DFT results

| Formula | Symmetry | Functional | Surface energy per unit area [J/m^2] |
|---|---|---|---|
| tetragonal In2SiTe(102) surface | #122 | r²SCAN+rVV10 | 0.67 |
| rhombohedral Be3BN3(11-26) surface | #160 | r²SCAN | 1.92 |